Computed values

Q: What does AM05 give for a silicon dopant on a germanium site (Si$_{Ge}$) in MnCo$_{2}$Ge in P4/mmm, tetragonal (25% Si substitution)?
A: The density of states N(E) averaged over approximately E$_{F}$ ± 0.4 eV is 0.492 states/eV per atom, the spin polarisation in the vicinity of the Fermi level is 41.51 %, the net spin magnetization integrated over the cell is 19.96 μB and the largest on-site spin moment is 2.951 μB.

Task: estimate the HSE result for ScPd$_{2}$Ag in P4/mmm, tetragonal.
Answer: density of states N(E) averaged over approximately E$_{F}$ ± 0.4 eV 0.289 states/eV per atom

Q: What does GGA-PBEsol give for Zr substituting for Hf in HfFe2Al in P4/mmm (12.5% Zr)?
A: The density of states N(E) averaged over approximately E$_{F}$ ± 0.4 eV is 1.062 states/eV per atom, the spin polarisation in the vicinity of the Fermi level is -40.08 %, the net spin magnetization integrated over the cell is 5.894 μB and the largest on-site spin moment is 0.441 μB.

Task: estimate the vdW-DF2 result for a neutral missing tungsten atom (v$_{W}$) (next to 12 Co, 1 Mo and 3 W) in NbW$_{2}$MoCo$_{8}$ in P3m1, trigonal (36 atoms per supercell) (remark: doubtful: the result may owe much to the strain of another method's geometry).
Answer: density of states N(E) averaged over approximately E$_{F}$ ± 0.4 eV 1.612 states/eV per atom, spin polarisation in the vicinity of the Fermi level -1.63 %, net spin magnetization integrated over the cell 2.811 μB and largest on-site spin moment 0.213 μB